Simulation summary

formula; case; functional; remark; isotropic ²⁷Al HFCC [MHz]; axial part b of the aluminum-27 hyperfine interaction (A∥ = A_iso + 2b) [MHz]
2H-AlN; substitutional titanium impurity at the aluminum site adjacent to a substitutional oxygen impurity at the nitrogen site (TiAl–ON), charge +1, spin 1/2, about Cs symmetry, nucleus: Al with 4 N at 1.87 to 1.91 Å, 2.98 Å from the atom with the most spin, mean of 2 alike; DD-PBE0 on HSE06 geometries; the isotropic part lacks core polarization; 2.81; 0.69